DFT results

r2SCAN predicts that ordered Mg0.5Zn0.5Zr (space group P4mm) has a Zr 4d contribution to N(EF) in states per eV per Zr atom of 1.11 and a Zn 3d contribution to N(EF) in states per eV per Zn atom of 0.010.